Computed values

Th6Si2PTe3 (space group C2/m) was studied in r2SCAN+rVV10, where its formation energy equals -1.26 eV/atom.